HISS gives a Ge dangling bond (backed by three O) with P in place of the Ge near the interface of GeO2 on Ge(001) (3.6 Å into the amorphous GeO2 from interface 2) (remark: one site in one model; shallow levels aren't counted) an equilibrium charge state for any Fermi level position in the Ge gap of 0.00 e.